Within PBEsol on rescaled r²SCAN geometries, a free-standing 0.46 nm thick (010) film of RhSi (rhodium monosilicide) (Pnma, no. 62) (3-atomic-layer-thick film) (remark: functionals differ widely on its moments) is found to have a maximum atomic magnetic moment of 0.00 Bohr magnetons.
Within RPBE, an As dangling bond (backed by two Ga) near the interface of Al2O3 on As-terminated GaAs(001) (0.7 Å into the GaAs from interface 1, the upper As-terminated (001) face of GaAs against Al2O3, total charge 0, reaction: among the atoms of As-H + H2O, a step that breaks As-H and O-H and forms As-As, Al-O and H-H) (remark: one path at one site in one model; not checked against measurements) is found to have an initial state (IS) energy with the noninteracting neutral passivated defect and H₂O gas molecule as the reference of 0.57 eV and a relative energy of the final state (zero = neutral passivated site alone + H₂O gas) of -0.22 eV.
One impact of a neutral 25 eV Ar atom on a-HfO₂ with 6.7 OH nm⁻² (0 K slab, normal-incidence trajectory whose line lies 1.81 Å from H 0.8 Å under the top and 1.95 Å from O 1.2 Å under the top, taken at the projectile's force maximum) was studied in r²SCAN molecular dynamics (remark: the total energy wasn't well conserved; one trajectory, not a mean; a learned potential made the glass), where its kinetic energy E_kin of the bombarding particle equals 6.11 eV.
Within HSE06 on r²SCAN geometries, an O atom (bonded to 3 In at 2.08 to 2.13 Å) in amorphous InGaZnO_x (In/Ga/Zn molar ratio 4/1/1) (defect-free, melt-quenched sample 7) (remark: such values missed their lab check; a learned potential made the glass) is found to have a ¹⁷O quadrupolar coupling constant C_Q of 6.20 MHz.
Within r²SCAN+rVV10, the reaction Ge-O + NH3 → Ge-NH2 + H-O of one molecule with one Ge-O bond in amorphous GeO₂ network (in the product structure for one 1.75 Å bond of the attacked GeO4 unit, selected for low transition-state energy, the leaving O bridging 2 Ge at an angle of 160°) (remark: a learned potential made the glass; the product is barely a minimum) is found to have an internuclear distance r between the attacked germanium and the leaving oxygen of 3.03 angstrom, a Ge···N separation of the attacked centre and the guest molecule's N of 1.84 angstrom, a N(molecule)–H(transferred) distance of 1.47 angstrom and a distance d(O–H) between the leaving and transferred atoms of 1.05 angstrom.
Se-site-doped 2H-MoSe₂ (P63/mmc) with an atomic ratio Br/(Se + Br) of 1% (3.2×10²⁰ cm⁻³) (bulk layered material, ordered neutral dopants, lattice constants fixed at pristine r2SCAN+rVV10 values, SOC neglected) was studied in r²SCAN on r²SCAN+rVV10 geometries (remark: the same calculation in HSE06 missed its lab check; the mass is rough, as the band is strongly mixed; the sampled k-points may miss some valleys), where its conduction-electron optical mass m_opt equals 0.631 m_e and its intraband plasma frequency equals 0.840 eV.
cubic ZnS (F-43m) doped with Br on 3.12% of the S sites (8.0×10²⁰ cm⁻³) (periodic charge-neutral doping, pristine r2SCAN lattice constants, SOC not included) was studied in HSE06 on r²SCAN geometries (remark: not checked against measurements; the Fermi level is uncertain; the sampled k-points may miss some valleys), where its EF − EC equals 1.046 eV.
Within HSE, C on O's site next to Zn on Ga's site in β-Ga2O3 (C2/m) (in its lowest form at each charge) (remark: not checked against measurements) is found to have a transition level ε(3+/0) measured from the VBM of 2.93 eV, a ∂(ε(+3/0) − E_VBM)/∂P of -1 meV/GPa and a pressure coefficient of EC − ε(+3/0) of 47 meV/GPa.
Within GGA-PBEsol, W solute at the CSL-matched Cu(111)‖Ti(0001) interface (one solute per 0.66 nm² of interface, lattice-matched at 4:3 surface cells with a 30° twist, mismatch strain of -0.6% and -0.6% taken up by Ti) (remark: not checked against measurements; an idealized interface, with no sites tried inside the Ti) is found to have a minimum segregation energy over all sites, relative to a substitutional site in bulk Cu (negative if bound) of -0.79 eV.
the elementary step Ir(cod)(ads) → Ir(cyclo[CH₂CH₂CHCHCH₂CHCHCH])(ads) + H(ads) on Ir(100) (cod: 1,5-cyclooctadiene) was studied in harmonic transition-state theory on optB88-vdW//rev-vdW-DF2 (remark: the same calculation in rev-vdW-DF2 missed its lab check on barriers), where its log10 kf(200 °C) in s⁻¹ equals 3.5, its log10 kf(300 °C) in s⁻¹ equals 5.2, its log10 kf(400 °C) in s⁻¹ equals 6.3 and its log10 of the reverse rate coefficient in s⁻¹ per surface site at 300 °C, for unit coverages of the reacting species equals 4.1.
Within HISS, a Ge vacancy near the interface of pseudomorphic Si0.5Ge0.5 on Si(001) (2.1 Å into the Si0.5Ge0.5 from interface 1, at a site bonded to 4 Si) (remark: one site in one model; a nearby site is lower; a lower state of another sort isn't counted; not converged with the cell's size; the same calculation in HSE06 missed its lab check) is found to have a (-1/-2) charge transition level above the VBM of Si₀.₅Ge₀.₅ of 0.66 eV.
Within rev-vdW-DF2//r²SCAN+rVV10, initially bare ZrN(100), after adsorbing 19.1 S per nm² (0.84 nm² cell) (remark: a rebuilt layer, which a real surface needn't reach; the slab may be too thin) is found to have an E_vac − EF of 6.17 eV and a work function change upon surface modification of 3.44 eV.
Within PBEsol on r²SCAN geometries, the recoil ejection of O from the surface of initially bare cubic TaN(100), then modified (N replaced by O: 10.4 per nm²) (topmost O, bonded to 2 Ta atoms of the slab, initial velocity along the outward normal, 0.77 nm² supercell, T = 0 K) (remark: not checked against measurements) is found to have a single-point removal energy of neutral O with no geometry optimization of 9.11 eV.
Within rev-vdW-DF2, the band of the W-F stretch of F bonded to W (mixed with the bend of OH bonded to two Zn; the lower in wavenumber of 2 such; one mode per cell) at the reacting site before the step O-H* + O-WF5* → (O)2WF4* + HF (earlier: WF6 binds at O-H and loses F as HF) on amorphous InGaZnO₄ with a surface OH density of 6.9 nm⁻² (1.2 nm² surface cell) (remark: such values missed their lab check in r2SCAN+rVV10; one small patch, and a learned potential made the glass) is found to have a harmonic vibrational wavenumber ν̃ of 593 1/cm.
Within ωB97M-V/SMD//B3LYP-D4, the aqueous cleavage of the Sn-O bond of Sn(OH)F2-OSn(OH)3 (a cluster model of SnO2) by acid hydrolysis with H3O⁺ (3 further explicit waters, etchant at 1 mol/L, hydrolysis) (remark: this method missed its lab check; includes the metal's uptake of water; the metal may hold too few waters; forms with a further bridge, which can be much lower, were left out) is found to have a relative Gibbs energy of the pre-reactive complex (25 °C, separated reactants as zero) of -136.8 kJ mol⁻¹, a Gibbs free energy of activation for Sn–O bond cleavage at 25 °C relative to the separated reactants of -74.3 kJ mol⁻¹ and a G(product complex) − G(separated reactants) at 25 °C of -98.0 kJ mol⁻¹.
Within r²SCAN, an H atom (of a hydroxyl; nearest O at 0.986 and 1.68 Å; its O has Zn at 1.93 Å (which has 4 O), In at 2.27 Å (7 O), Zn at 2.36 Å (5 O)) at interstitial H (charge -1; as a hydroxyl; nearest metals Zn at 2.2 Å, Zn at 2.4 Å, Zn at 2.5 Å, In at 2.7 Å and In at 2.7 Å) in a-In-Zn-O (cation ratio In:Zn = 1:2) (remark: such values missed their lab check, which had only other elements; a learned potential made the glass; metals trap two of the electrons, and in HSE06 such forms are almost never as stable as charge +1; includes a lasting rearrangement of the glass) is found to have a ²H C_Q of 0.221 MHz and an asymmetry ηQ of the quadrupole coupling tensor of 0.03.
A Ga atom (with a share of the trapped electrons; neighbours O at 1.86, 1.86 and 1.95 Å; nearest metal In at 2.59 Å; 3.9 Å from the defect) at interstitial H (charge -1; as a hydroxyl; nearest metals Ga at 2.5 Å, Zn at 2.5 Å, Ga at 2.5 Å, Ga at 2.5 Å and Ga at 2.7 Å) in amorphous InGaZnO_x (In/Ga/Zn molar ratio 1/4/1) was studied in LAK on r²SCAN geometries (remark: such values missed their lab check; a learned potential made the glass; metals trap two of the electrons, and in HSE06 such forms are almost never as stable as charge +1; includes a lasting rearrangement of the glass; the sign means little, as η is near 1), where its ⁷¹Ga QCC (C_Q) equals 25.6 MHz and its asymmetry ηQ of the quadrupole coupling tensor equals 0.93.
Within r²SCAN, tetragonal (P42/nmc) Hf0.5Zr0.5O2 with Ga on 9.38% of the cation sites and P on 9.38% of the cation sites (stress-free, one quasi-random Hf13Zr13Ga3P3O64 cell) (remark: not checked against measurements; the tetragonal cell is distorted, and is tetragonal only on average) is found to have a short lattice constant of the pseudocubic cell of 5.062 angstrom, an intermediate edge length of the pseudocubic cell of 5.064 angstrom and a longest edge of the pseudocubic cell of 5.193 angstrom.
Within one-shot HSE06 on r²SCAN+rVV10 orbitals and geometries, a free-standing wurtzite (P6_3mc) ZnO(0001) slab with 6 cation layers ((2×2) surface cell, 1 O²⁻ per 36 Å² transferred from the negative to the positive polar face) (remark: not checked against measurements; unsure, as the film's gap is nearly or fully closed in r2SCAN+rVV10) is found to have a surface energy γ (mean of both faces) of 1.49 J/m^2 and a total energy with respect to the bulk wurtzite structure (space group P63mc) of 279.4 meV per cation.
Within r²SCAN, H added to a regular Si-Si bond near the interface of SiO₂ on Si-strained Si₀.₇₅Ge₀.₂₅(001) (1.6 Å from interface 1 on the Si₀.₇₅Ge₀.₂₅ side) (remark: one site in one model; not checked against measurements) is found to have a reaction energy ΔE of passivation by atom exchange with H₂ molecules, for a Fermi level in the middle of the Si₀.₇₅Ge₀.₂₅ band gap (ΔE < 0 if exothermic) of 1.16 eV.
Within PBEsol ΔSCF on HSE06 geometries, an O atom (bonded to 3 Hf at 2.06 to 2.56 Å and 1 Zn at 2.13 Å; 2.2 Å from the defect's centre; 1.6 Å into the amorphous HfO2 from the interface) at an O vacancy (charge +2; 3.3 Å into the amorphous HfO2 from the interface) in a stack of all-amorphous HfO₂-on-InGaZnO₄ stack (remark: atoms' shifts narrowly missed their lab check; one small model of the interface) is found to have an EB − ⟨EB⟩ for O 1s (average taken inside the amorphous HfO₂ without the defect) of 0.46 eV, an O 1s initial-state shift with respect to the average binding energy in the interior of the amorphous HfO₂ without the defect of 0.59 eV and an O 1s binding energy shift arising from final-state effects, relative to the average line inside the amorphous HfO₂ in the absence of the defect of -0.13 eV.
Within PW6B95-D3(BJ)//ωB97X-D3(BJ), the gas-phase ligand exchange Si(CH3)3(OCH3) + Al(CH3)3 → Si(CH3)4 + Al(CH3O)(CH3)2 (remark: not checked against measurements) is found to have a ΔrH(298 K) of -37.8 kJ mol⁻¹.
interstitial H in amorphous Ga-Zn oxide (Ga:Zn = 2:1) (mean over sites) was studied in r²SCAN + transition-state theory (remark: a learned potential made the glass; not checked against measurements), where its log10(rate/s⁻¹) at T = 250 °C, hydroxyl formation from H bound to metal, lowest-barrier hop, defect charge -1 equals -0.5.
Within r²SCAN, an H atom (neighbours Zn at 1.54 Å (which has 3 O), In at 2.03 Å (4 O); nearest O at 2.34 and 2.77 Å) at an O vacancy with one H 2.6 Å away (charge -1; as H on metal; the missing O was bonded to 2 In and 2 Zn; the metals nearest to the vacant site are In at 1.6 Å, In at 1.9 Å, Zn at 2.6 Å, Zn at 2.7 Å and Zn at 2.9 Å) in amorphous InGaZnO_x (In/Ga/Zn molar ratio 5/1/6) (remark: such values missed their lab check, which had only other elements; a learned potential made the glass; it may ionize in a larger cell; metals trap two of the electrons, and in HSE06 such forms are almost never as stable as charge +1) is found to have a ²H C_Q of 0.083 MHz and an asymmetry ηQ of the quadrupole coupling tensor of 0.20.
The reaction SiH3* → SiH2* + H* (decomposition of an adsorbed fragment; the group's H moves to a surface Si atom that is three or more bonds from its site) at the two atoms of one dimer (Si-SiH3 and Si-H) on otherwise clean Si(001)-(2×1) with one C substituent in the nearest equivalent top site unbonded to the site (2.36 nm² supercell) was studied in HSE06-D3(BJ)//r²SCAN+rVV10 (remark: r2SCAN+rVV10 missed its lab check on barriers; a bare dimer is flat rather than buckled in some state; a lower path may exist; a spin crossing wasn't calculated; a structure isn't fully relaxed; its electronic state is in doubt), where its activation energy barrier (Ea) equals 1.02 eV and its reverse activation barrier Ea(rev) equals 0.41 eV.
Within harmonic transition-state theory on optB88-vdW//rev-vdW-DF2, the reaction Rh(EtCp)(cod)* → Rh(EtCp)* + cod* on Rh(211) (cod: 1,5-cyclooctadiene) (remark: the same calculation in rev-vdW-DF2 missed its lab check on barriers; an adsorbate's ring lies on the surface, and has nearly left its metal; the barrier may be far too high, as the path may not begin at the reactant's lowest pose; DFT didn't follow the whole path) is found to have a log10 kf(200 °C) in s⁻¹ of 7.8, a log10 kf(300 °C) in s⁻¹ of 8.6, a log10 kf(400 °C) in s⁻¹ of 9.2 and a log10 of the reverse rate coefficient in s⁻¹ per surface site at 300 °C, for unit coverages of the reacting species of -6.3.
gaseous AuMe2(PMe3) (name: dimethyl(trimethylphosphine)gold) was studied in G0W0@ωB97X-D3(BJ)//ωB97X-D3(BJ) (remark: not checked against measurements), where its vertical ionization energy from occupied level 13 (counted from the HOMO, degenerate levels as one) equals 12.8 eV, its vertical ionization energy from occupied level 14 (counted from the HOMO, degenerate levels as one) equals 13.1 eV, its vertical ionization energy from occupied level 15 (counted from the HOMO, degenerate levels as one) equals 13.4 eV, its vertical ionization energy from occupied level 16 (counted from the HOMO, degenerate levels as one) equals 13.6 eV, its vertical ionization energy from occupied level 17 (counted from the HOMO, degenerate levels as one) equals 14.3 eV and its vertical ionization energy from occupied level 18 (counted from the HOMO, degenerate levels as one) equals 14.8 eV.
Within LDA on r²SCAN+rVV10 geometries, a free-standing (010) slab of polar orthorhombic (Pca21) Hf₀.₅Zr₀.₅O₂ with 6 cation layers (polar axis c, Hf and Zr in alternate planes, 2×1 cell, bare, doped with 1 Si for Hf per 53 Å² cell, dopants in the outermost cation layer) (remark: not checked against measurements) is found to have a solution energy with α-cristobalite consumed and monoclinic HfO₂ released of -0.287 eV per Si and a dopant-induced shift in the vacuum-level step ΔE_vac (dopant side minus far side) of -0.15 eV.
the CoSi₂/Al₀.₈₆B₀.₁₄N/CoSi₂ stack in short circuit ((0001)-oriented wurtzite film, Si-terminated (111) electrodes) (8 cation planes thick, ordered alloy with zigzag chains of the rarer cation, fluorite-type CoSi2 strained to fit the film, abrupt single-domain model, planes counted from the interface that the polarization points away from) was studied in r²SCAN+rVV10 (remark: not checked against measurements; the electrode is strained by up to 7.1%; an electrode reconstructed), where its layer-averaged cation Bader charge (cation layer 1) equals 2.37 e, its layer-averaged cation Bader charge (cation layer 2) equals 2.37 e, its layer-averaged cation Bader charge (cation layer 3) equals 2.37 e, its layer-averaged cation Bader charge (cation layer 4) equals 2.37 e, its layer-averaged cation Bader charge (cation layer 5) equals 2.37 e and its layer-averaged cation Bader charge (cation layer 6) equals 2.37 e.
The Sc_Al defect in AlAs (aluminium arsenide) (ground-state configuration in each charge state) was studied in r²SCAN (remark: not checked against measurements), where its triply degenerate eigenvalue of the elastic dipole tensor (q = 0, > 0 for dilatation of the crystal) equals 5.1 eV.
A nearest-neighbor La_Al–Va_O pair in alpha-aluminum(III) oxide (R3̄c, no. 167) (charge -1, spin 1/2, about C1 symmetry, nucleus: O with 4 Al at 1.85 to 2.08 Å, 2.95 Å from the atom with the most spin) was studied in HSE, where its ¹⁷O A_iso equals -31.0 MHz, its uniaxial hyperfine constant b of the oxygen-17 nucleus (A∥ = a + 2b) equals -3.80 MHz, its ¹⁷O quadrupole coupling constant equals 2.02 MHz, its asymmetry of the EFG tensor equals 0.64, its ∫(ρ↑ − ρ↓) dV over the atom's Voronoi cell equals 0.035 electrons and its local s-channel spin population (PAW-sphere projection) equals 0.003 electrons.
The band of the O-H stretch of OH bonded to Si (one mode per cell) at the reacting site before the step O-SiMe3* + MoO2Cl2 → O-MoO2Cl* + SiMe3Cl (earlier: SiMe3(NMe2) binds at O-H and loses NMe2 as HNMe2) on α-cristobalite SiO₂(101) slab bearing 4.9 single silanols (≡Si-OH) per square nanometer of surface (1.6 nm² surface cell) was studied in r²SCAN+rVV10 (remark: not checked against measurements), where its infrared intensity per cell for polarization perpendicular to the surface equals 31 km/mol.